Computed values

We ran LDA on the neutral point defect V$_{\mathrm{Zn}}$ in trigonal NiZn$_2$Al$_6$ in P31m (27-atom supercell) and found that its DOS near E$_F$ (about ±0.4 eV) is 0.371 states/eV per atom. We ran r2SCAN on monoclinic ZrV$_6$MnFe in Cm and found that its DOS near E$_F$ (about ±0.4 eV) is 0.949 states/eV per atom and its ZrV$_6$Mn$_2$–ZrV$_6$Fe$_2$ mixing energy (C2/m endmembers as reference) is -1.575 meV per atom. When the point defect In$_{\mathrm{Pd}}$ (site 2 of 3) in rhombohedral RhPd$_3$Te$_6$ in R3 (substitution level 1/12) is calculated with PBEsol (remark: doubtful), the DOS near E$_F$ (about ±0.4 eV) is 0.506 states/eV per atom. When the neutral point defect Ti$_{\mathrm{Ru}}$ in tetragonal Ti$_6$RuCu$_5$ in P4mm (48-atom supercell) is calculated with r2SCAN, the DOS near E$_F$ (about ±0.4 eV) is 0.709 states/eV per atom. We ran PBEsol on Pb substituting for Li (4-fold site) in Li8IrO6 in R-3 (12.5% Pb) and found that its DOS near E$_F$ (about ±0.4 eV) is 0.010 states/eV per atom, its M$_{tot}$ per cell is 0.000 μB and its largest on-site spin moment is 0.000 μB. We ran r2SCAN on the neutral point defect Al$_{\mathrm{Cu}}$ (site 1 of 2) in monoclinic CaCu$_6$Al$_6$ in C2/m (26-atom supercell) and found that its DOS near E$_F$ (about ±0.4 eV) is 0.242 states/eV per atom. We ran optB88-vdW on tetragonal Ni$_5$Pt$_3$Si$_4$ in I$\bar{4}$2m and found that its DOS near E$_F$ (about ±0.4 eV) is 0.446 states/eV per atom and its Pt$_2$Si–Ni$_2$Si mixing energy (I4/mmm endmembers as reference) is -26.09 meV per atom. We ran r2SCAN+SOC on La6GeTe5 in C2/m and found that its DOS near E$_F$ (about ±0.4 eV) is 0.545 states/eV per atom. When monoclinic ZrMo$_3$C$_2$N$_2$ in C2/m is calculated with r2SCAN, the DOS near E$_F$ (about ±0.4 eV) is 0.283 states/eV per atom. When the point defect Al$_{\mathrm{W}}$ in beta-WP$_2$ (substitution level 1/12) is calculated with r2SCAN, the DOS near E$_F$ (about ±0.4 eV) is 0.200 states/eV per atom. We ran PBEsol on the point defect Li$_{\mathrm{Zn}}$ (site 1 of 2) in hexagonal Cu$_{13}$Zn$_3$ in P$\bar{6}$m2 (substitution level 1/9) and found that its DOS near E$_F$ (about ±0.4 eV) is 0.289 states/eV per atom. We ran r2SCAN on the point defect Cr$_{\mathrm{V}}$ in tetragonal VAgGa in P4/nmm (substitution level 1/8) and found that its DOS near E$_F$ (about ±0.4 eV) is 0.450 states/eV per atom. When the neutral point defect V$_{\mathrm{Ti}}$ in monoclinic TiNi$_3$Si$_4$ in Pm (32-atom supercell) is calculated with r2SCAN, the DOS near E$_F$ (about ±0.4 eV) is 0.488 states/eV per atom. We ran N12 on hexagonal YbCd$_2$ in P6$_3$/mmc and found that its DOS near E$_F$ (about ±0.4 eV) is 0.460 states/eV per atom. When Cl substituting for S in TiS in P-6m2 (1 in 27) is calculated with PBEsol, the DOS near E$_F$ (about ±0.4 eV) is 0.320 states/eV per atom. When the point defect Ti$_{\mathrm{Zr}}$ (next to 2 N and 2 Ru) in orthorhombic Zr$_4$RuN$_2$ in Cmcm (substitution level 1/16) is calculated with r2SCAN, the DOS near E$_F$ (about ±0.4 eV) is 0.454 states/eV per atom. When the point defect Pd$_{\mathrm{Ni}}$ (4-fold site) in orthorhombic Ca$_2$Ni$_3$ZnSi$_4$ in C222 (substitution level 1/9) is calculated with HSE06, the DOS near E$_F$ (about ±0.4 eV) is 0.323 states/eV per atom. When orthorhombic Hf$_2$TaNbO$_8$ in Cmm2 is calculated with SCAN+rVV10, the DOS near E$_F$ (about ±0.4 eV) is 0.553 states/eV per atom. We ran PBEsol on monoclinic Nb$_8$BC$_3$ in C2/m and found that its DOS near E$_F$ (about ±0.4 eV) is 0.549 states/eV per atom and its Nb$_2$C–Nb$_2$B mixing energy (Pnnm endmembers as reference) is -6.420 meV per atom. We ran r2SCAN on MoSi2C3 in P63mc and found that its DOS near E$_F$ (about ±0.4 eV) is 0.291 states/eV per atom. When trigonal TaWCo$_4$ in P$\bar{3}$m1 is calculated with EV93, the DOS near E$_F$ (about ±0.4 eV) is 1.466 states/eV per atom. When tetragonal CaAu$_6$Si$_2$ in P4/mmm is calculated with MS1, the DOS near E$_F$ (about ±0.4 eV) is 0.302 states/eV per atom. We ran PBEsol on the point defect Fe$_{\mathrm{Cr}}$ in tetragonal CrPd$_9$Ag$_2$ in P4/mmm (substitution level 1/4) (remark: not the ground state) and found that its DOS near E$_F$ (about ±0.4 eV) is 1.115 states/eV per atom, its spin polarisation of the electronic states near the Fermi level is 14.26 % and its largest on-site spin moment is 3.380 μB. When the neutral point defect V$_{\mathrm{Hf}}$ in cubic HfTaAl$_4$ in F$\bar{4}$3m (48-atom supercell) is calculated with rSCAN, the DOS near E$_F$ (about ±0.4 eV) is 0.380 states/eV per atom.